First-principles data

ZnCdTaN3 (Cm), superlattice period 2 + 2; LDA (remark: doubtful: it includes the strain energy of another functional's geometry); formation energy per atom: -0.80 eV atom⁻¹
GaSe (gallium selenide), ultrathin sheet; PET-MAD-S 1.6 (machine-learned potential) (remark: doubtful: it includes the strain energy of another functional's geometry); formation energy per atom: -0.67 eV atom⁻¹
Sc4Os3Ru3Co2 (R-3m), 1 + 1 superlattice; PBEsol; formation energy per atom: -0.35 eV atom⁻¹
Pd3Al (Pm-3m); LDA (remark: doubtful: it includes the strain energy of another functional's geometry); formation energy per atom: -0.63 eV atom⁻¹
Al2B2N3Sb (R3m); rev-vdW-DF2; formation energy per atom: -0.59 eV atom⁻¹
LiLaCu2P2 (P-3m1); mBEEF (remark: doubtful: it includes the strain energy of another functional's geometry); formation energy per atom: -0.88 eV atom⁻¹
SiTe2 (silicon ditelluride) (Pa-3); BEEF-vdW; formation energy per atom: 0.27 eV atom⁻¹
ordered ScIr2Sn0.5Ge0.5 (P4/nmm), superlattice period 2 + 2; SevenNet-0 (machine-learned potential); formation energy per atom: -0.71 eV atom⁻¹
CaCoAuSi2 (I-4m2); PET-OMat-S (machine-learned potential); formation energy per atom: -0.45 eV atom⁻¹
MnCu4ZnIn2 (P4/mmm); AM05 (remark: doubtful: it includes the strain energy of another functional's geometry); formation energy per atom: 0.05 eV atom⁻¹
Ti4Fe2IrRh (P4/nmm), superlattice period 2 + 2; r2SCAN (remark: doubtful: it includes the strain energy of another functional's geometry); formation energy per atom: -0.58 eV atom⁻¹
GaBiS (C2/m); MS0 (remark: doubtful: it includes the strain energy of another functional's geometry); formation energy per atom: -0.32 eV atom⁻¹
Ca6SnGeO2 (Pmma), 2 + 2 superlattice; vdW-DF-cx (remark: doubtful: it includes the strain energy of another functional's geometry); formation energy per atom: -1.84 eV atom⁻¹
Th2SnPbS6 (P-1), superlattice period 2 + 2; MACE-MPA-0+D3(BJ) (machine-learned potential); formation energy per atom: -1.49 eV atom⁻¹
MgCoNiIn (F-43m); LDA; formation energy per atom: -0.09 eV atom⁻¹
ordered Zn0.5Cd0.5TiO3 (R3), superlattice period 1 + 1; r2SCAN; formation energy per atom: -2.59 eV atom⁻¹